DFT results

formula & symmetry & theory & formation energy [eV per atom] \\
\hline
ScAl3N4 & Amm2 & DFT-r2SCAN & -1.57 \\
Sc2Si & Pnma & r2SCAN+rVV10 & -0.67 \\